the study of a defect (r²SCAN, along one configuration coordinate) predicts that Si on P's site in Ga2Al8As5P5 [P-4m2] has a defect Huang-Rhys factor S of 3.1 and a room-temperature spectral width of the acceptor emission of 0.21 eV.